Simulation summary

Task: estimate the ωB97M-V//r2SCAN+rVV10 result for the reaction Al* + 3 F* + 3 SiCl4(g) → Al vacancy + AlCl3(g) + 3 SiFCl3(g) at a top Al atom (originally bonded to 6 F) on six-coordinate site of α-AlF3(01-12) (surface area of 1.92 nm² per cell) (remark: r2SCAN+rVV10 missed its lab check on which materials etch).
Answer: net reaction energy per atom removed 4.61 eV

Q: What does rev-vdW-DF2 give for solid Cd(diglyme)(hfac)2 (P-1 phase, molecular solid, 4 formula units in each primitive cell) (remark: this method missed its lab check on differences between like compounds)?
A: The ΔE_ZPE (gas minus crystal) is -4.3 kJ/mol.